{"formula": "Ag6AsPS6", "sg": "R3", "case": "external pressure of 1 GPa", "xc": "vdW-DF2", "volume [Å³ per atom]": 24.0}